First-principles data

* BrLa<sub>5</sub>Sb<sub>3</sub> (space group P6<sub>3</sub>/mcm, No. 193), (11-22) surface plane: r2SCAN+rVV10 surface energy 1.0 J m-2
* Au<sub>2</sub>Hf<sub>4</sub>NaTc<sub>3</sub> (space group P4/mmm, No. 123), (001) surface plane: r2SCAN surface energy 0.6 J m-2
* ZrRh3B (space group Pm-3m), (111) surface: r2SCAN+rVV10 surface energy 2.6 J m-2
* cubic Laves phase Mo<sub>2</sub>Zr, (100) surface plane: PBE surface energy 2.7 J m-2
* HfNTiZn (space group Cmcm, No. 63), (150) surface plane: r2SCAN surface energy 1.8 J m-2
* Cs<sub>2</sub>Mg<sub>2</sub>O<sub>12</sub>S<sub>3</sub> (space group P6<sub>3</sub>, No. 173), (0001) surface plane: r2SCAN surface energy 0.2 J m-2
* NNaSn (space group P6<sub>3</sub>mc, No. 186), (0001) surface plane: r2SCAN+rVV10 (remark: may be polar) surface energy 1.1 J m-2
* BiCsPd<sub>2</sub>Sb (space group I4mm, No. 107), (001) surface plane, terminated at a different atomic plane: PBE (remark: perhaps lowered by a distortion) surface energy 0.3 J m-2
* Ir<sub>12</sub>Lu<sub>11</sub>Sr (space group Cmmm, No. 65), (120) surface plane: r2SCAN surface energy 1.7 J m-2
* Cs3Ir4Sn4 (space group I-43m), (110) surface, another cut: r2SCAN+rVV10 surface energy 0.5 J m-2
* Cu<sub>2</sub>ZnZr (space group Fm-3m, No. 225), (311) surface plane: r2SCAN surface energy 1.9 J m-2
* N<sub>5</sub>Ta<sub>4</sub> (space group I4/m, No. 87), (001) surface plane: r2SCAN+rVV10 surface energy 1.8 J m-2
* brannerite-type MgO<sub>6</sub>V<sub>2</sub> (space group C2/m, No. 12), (111) surface plane: r2SCAN surface energy 0.7 J m-2
* CsIrPtSb<sub>2</sub> (space group I-4m2, No. 119), (001) surface plane, terminated at a different atomic plane: r2SCAN+rVV10 surface energy 0.6 J m-2
* CuFeS2 (space group I-42d), (114) surface: r2SCAN+rVV10 (remark: may be polar) surface energy 0.9 J m-2
* Mg2PtTe (space group R-3m), (10-17) surface, another cut: r2SCAN+rVV10 (remark: perhaps lowered by a distortion) surface energy 0.3 J m-2
* La2MgNi2 (space group P4/mbm), (221) surface, no spin: r2SCAN surface energy 1.0 J m-2
* CaPb2O5 (space group C2/c), (100) surface: r2SCAN+rVV10 surface energy 0.8 J m-2
* monoclinic C<sub>2</sub>Th, (20-1) surface plane: r2SCAN surface energy 1.6 J m-2
* Th<sub>2</sub>Zn (space group I4/mcm, No. 140), (110) surface plane: PBE surface energy 1.3 J m-2
* beta-CdO<sub>4</sub>U, (100) surface plane: r2SCAN+rVV10 surface energy 0.6 J m-2
* ScTe<sub>2</sub>Tl (space group R-3m, No. 166), (0001) surface plane: r2SCAN+rVV10 surface energy 0.3 J m-2
* C16 NiZr<sub>2</sub> (space group I4/mcm, No. 140), (101) surface plane, non-spin-polarized: r2SCAN surface energy 1.9 J m-2
* CsPt5GaTe2 (space group P4/mmm), (001) surface, another cut: r2SCAN+rVV10 surface energy 0.6 J m-2